Computed values

## Pd6Au2In (C2/m)
r2SCAN results
ρλ figure of merit along the worst transport axis: 16.7 ×10⁻¹⁶ Ω m²

## YTi2Ga4 (I4/mmm)
r2SCAN results
ρλ figure of merit along the worst transport axis: 24.2 ×10⁻¹⁶ Ω m²

## Ce2CoRu (Pmmn)
r2SCAN results
ρλ figure of merit along the worst transport axis: 22.1 ×10⁻¹⁶ Ω m²

## La4YGa5 (P4/mmm)
r2SCAN results
ρλ figure of merit along the worst transport axis: 43.5 ×10⁻¹⁶ Ω m²

## WCo3 (I4/mmm)
r2SCAN results
ρλ figure of merit along the worst transport axis: 11.5 ×10⁻¹⁶ Ω m²
current spin polarization: -2 %

## VMnNi2 (P4/mmm)
r2SCAN results
ρλ figure of merit along the worst transport axis: 17.0 ×10⁻¹⁶ Ω m²
current spin polarization: -35 %

## Sc3PS2 (P-3m1)
r2SCAN results
ρλ figure of merit along the worst transport axis: 11.8 ×10⁻¹⁶ Ω m²

## La3RhIn2Al3 (P-62m)
r2SCAN results
ρλ figure of merit along the worst transport axis: 53.0 ×10⁻¹⁶ Ω m²

## Ca2Cu3 (Cmce)
r2SCAN results
ρλ figure of merit along the worst transport axis: 24.1 ×10⁻¹⁶ Ω m²

## KOs2O6 (P-1)
r2SCAN results
ρλ figure of merit along the worst transport axis: 72.1 ×10⁻¹⁶ Ω m²

## Ba2CaMg2 (P21/m)
r2SCAN results
ρλ figure of merit along the worst transport axis: 66.9 ×10⁻¹⁶ Ω m²
current spin polarization: 7 %

## Zr5Si2P2 (Cmce)
r2SCAN results
ρλ figure of merit along the worst transport axis: 52.6 ×10⁻¹⁶ Ω m²

## La4C5Cl2 (C2/m)
r2SCAN results
ρλ figure of merit along the worst transport axis: 44.0 ×10⁻¹⁶ Ω m²

## Cu3AsTe4 (Pmn2_1)
r2SCAN+rVV10 results
ρλ figure of merit along the worst transport axis: 70.8 ×10⁻¹⁶ Ω m²

## TbGa (Cmcm)
r2SCAN results
ρλ figure of merit along the worst transport axis: 31.2 ×10⁻¹⁶ Ω m²
current spin polarization: 38 %

## TiTaIn2 (P4/mmm)
r2SCAN results
ρλ figure of merit along the worst transport axis: 30.6 ×10⁻¹⁶ Ω m²

## Tl2Ni2O5 (P4/mmm)
r2SCAN+U results
ρλ figure of merit along the worst transport axis: 193 ×10⁻¹⁶ Ω m²

## BaZnInGa2 (Imm2)
r2SCAN results
ρλ figure of merit along the worst transport axis: 23.8 ×10⁻¹⁶ Ω m²

## MgZrHg2 (P4/mmm)
r2SCAN results
ρλ figure of merit along the worst transport axis: 15.4 ×10⁻¹⁶ Ω m²

## Ti2Nb3Mo4 (P-3m1)
r2SCAN results
ρλ figure of merit along the worst transport axis: 9.46 ×10⁻¹⁶ Ω m²

## SrMg9Pd2 (I4_1/amd)
r2SCAN results
ρλ figure of merit along the worst transport axis: 19.3 ×10⁻¹⁶ Ω m²

## Y6BiAs4 (Cmcm)
r2SCAN+rVV10 results
ρλ figure of merit along the worst transport axis: 107 ×10⁻¹⁶ Ω m²

## Mg2Rh2Zn (P4/mbm)
r2SCAN results
ρλ figure of merit along the worst transport axis: 41.0 ×10⁻¹⁶ Ω m²

## V3Mn2Ru (P4/mmm)
r2SCAN results
ρλ figure of merit along the worst transport axis: 16.6 ×10⁻¹⁶ Ω m²
current spin polarization: 41 %